Computed values

ordered Ba0.5Sr0.5CaSb [I4mm]; HSE06; mixing energy relative to SrCaSb and BaCaSb in the I4/mmm structure: 4.387 meV atom⁻¹